DFT results

According to r2SCAN+rVV10, ZrTi2N3 (Immm) (-3% biaxial strain parallel to (001)) has a density of states within about 0.2 eV of the Fermi energy of 0.397 states/eV per atom.
According to GGA-PBE, IrCuAl2 (P4/mmm) (lattice parameters set to CoCuAl2 values) has a density of states within about 0.2 eV of the Fermi energy of 0.246 states/eV per atom and a Fermi-surface average of v_F of 7.652 10⁵ m/s.
According to revPBE, SiC (carborundum) (P6_3/mmc) has a density of states within about 0.2 eV of the Fermi energy of 0.120 states/eV per atom.
According to LDA, PdPt3 (R-3m) has a density of states within about 0.2 eV of the Fermi energy of 1.801 states/eV per atom and a Fermi-surface average of v_F of 3.716 10⁵ m/s.
According to GGA-PBE, Hf2NbNiSi4 (Pm) has a density of states within about 0.2 eV of the Fermi energy of 0.439 states/eV per atom.
At the LDA level, CrFePd6 (I4mm) (+0.75% uniaxial strain along [110]) (remark: doubtful: the cells may be in different spin or electronic states, so their differences needn't come from the stated change) shows a density of states within about 0.2 eV of the Fermi energy of 1.811 states/eV per atom, a spin polarization around the Fermi energy of 22.86 %, a maximum local spin moment of 2.431 μ_B, an E_strain of 3.914 meV/atom and a stress along the uniaxial loading direction (positive for tension) of 4.062 GPa.
According to GGA-PBE, V2SnSiH2 (Pmm2) (lattice parameters set to V2SnGeH2 values) has a density of states within about 0.2 eV of the Fermi energy of 0.530 states/eV per atom.
At the GGA-PBE level, A15 Nb3Rh (-1.5% uniaxial deformation along [110]) shows a density of states within about 0.2 eV of the Fermi energy of 0.771 states/eV per atom, an E_strain of 2.690 meV/atom and a stress along the uniaxial loading direction (positive for tension) of -3.076 GPa.
According to LDA (VWN), ZrTi3Si3Ge (Pm) (+1.2% biaxial strain parallel to (001)) has a density of states within about 0.2 eV of the Fermi energy of 0.314 states/eV per atom.
At the GGA-PBE level, HfTiN2 (C2/m) (+0.8% biaxial strain parallel to (001)) shows a density of states within about 0.2 eV of the Fermi energy of 0.425 states/eV per atom, an E_strain of 2.234 meV/atom and an average in-plane normal stress (+ tensile, − compressive) of 4.168 GPa.
At the GGA-PBE level, Mg4CuS5 (I4/mmm) shows a density of states within about 0.2 eV of the Fermi energy of 0.323 states/eV per atom.
According to GGA-PBEsol, NiSi (nickel monosilicide) (Pmmn) has a density of states within about 0.2 eV of the Fermi energy of 0.277 states/eV per atom and a Fermi-surface average of v_F of 5.861 10⁵ m/s.
According to GGA-PBE, antiperovskite Fe3RhN (Pm-3m) (+0.5% biaxial strain in the (001) plane) (remark: doubtful) has a density of states within about 0.2 eV of the Fermi energy of 0.791 states/eV per atom and a spin polarization around the Fermi energy of -53.96 %.
At the GGA-PBE level, HfTi3Si3Ge (Pm) shows a density of states within about 0.2 eV of the Fermi energy of 0.357 states/eV per atom.
According to optB88-vdW, WTcO6 (P4/mmm) (lattice parameters set to ReTcO6 values) has a density of states within about 0.2 eV of the Fermi energy of 0.194 states/eV per atom.
At the LDA level, CoPd3Ni2 (C2/m) shows a density of states within about 0.2 eV of the Fermi energy of 1.321 states/eV per atom, a spin polarization around the Fermi energy of -70.58 % and a maximum local spin moment of 1.864 μ_B.
At the r²SCAN level, LaSi2 (lanthanum disilicide) (I4/mmm) shows a density of states within about 0.2 eV of the Fermi energy of 0.380 states/eV per atom and a Fermi-surface average of v_F of 7.702 10⁵ m/s.
At the LDA level, Co2NiSi6 (I4/mmm) (-2.4% biaxial strain parallel to (001)) shows a density of states within about 0.2 eV of the Fermi energy of 0.261 states/eV per atom.
At the r²SCAN level, BaScInSi2 (Cmmm) (+2.4% biaxial strain in the (001) plane, other dimensions held) shows a density of states within about 0.2 eV of the Fermi energy of 0.457 states/eV per atom.
According to GGA-PBEsol, BaY2MnO5 (Immm) (+1.6% uniaxial deformation along [100]) has a density of states within about 0.2 eV of the Fermi energy of 0.209 states/eV per atom, a spin polarization around the Fermi energy of -43.01 % and a maximum local spin moment of 3.735 μ_B.
At the r²SCAN level, InGaNAs (P3m1) shows a density of states within about 0.2 eV of the Fermi energy of 0.081 states/eV per atom.
At the GFN1-xTB (tight binding) level, NbMoS3Se (P3m1) (+1% uniaxial deformation along [1-100]) shows a density of states within about 0.2 eV of the Fermi energy of 0.790 states/eV per atom, an E_strain of 0.684 meV/atom and a stress along the uniaxial loading direction (positive for tension) of 1.142 GPa.
According to TPSS, Ge7C (P3m1) (remark: doubtful) has a density of states within about 0.2 eV of the Fermi energy of 0.086 states/eV per atom.
According to GGA-PBEsol, Sc6MgCdC2 (Fm-3m) (+1.5% biaxial strain parallel to (001)) has a density of states within about 0.2 eV of the Fermi energy of 1.284 states/eV per atom, an E_strain of 2.730 meV/atom and an average in-plane normal stress (+ tensile, − compressive) of 2.060 GPa.
According to GGA-PBEsol, a 2D sheet of MoReTe4 has a density of states within about 0.2 eV of the Fermi energy of 0.365 states/eV per atom.
According to BLYP, Ca3Ga (Fm-3m) (P = 4 GPa) has a density of states within about 0.2 eV of the Fermi energy of 0.730 states/eV per atom and a Fermi-surface average of v_F of 3.417 10⁵ m/s.
At the LDA level, HfTe2 (hafnium(IV) telluride) (P-3m1) shows a density of states within about 0.2 eV of the Fermi energy of 0.305 states/eV per atom and a Fermi-surface average of v_F of 5.167 10⁵ m/s.
At the r²SCAN level, NiSi2 (Fm-3m) (at 16 GPa) shows a density of states within about 0.2 eV of the Fermi energy of 0.254 states/eV per atom and a Fermi-surface average of v_F of 6.226 10⁵ m/s.
At the LDA level, GeTa2C2Sn (P3m1) shows a density of states within about 0.2 eV of the Fermi energy of 0.537 states/eV per atom.
At the GGA-PBE level, Ti2ZnSn (Pmmm) (at 6 GPa) shows a density of states within about 0.2 eV of the Fermi energy of 0.721 states/eV per atom and a Fermi-surface average of v_F of 3.352 10⁵ m/s.
At the GGA-PBE level, Ta2Nb4CN2 (C2) (-1% uniaxial deformation along [001]) shows a density of states within about 0.2 eV of the Fermi energy of 0.333 states/eV per atom, an E_strain of 1.618 meV/atom and a stress along the uniaxial loading direction (positive for tension) of -3.605 GPa.
At the LAK level, Sn2PbSi (Pmm2) (-0.75% biaxial strain in the (001) plane) (remark: doubtful) shows a density of states within about 0.2 eV of the Fermi energy of 0.083 states/eV per atom.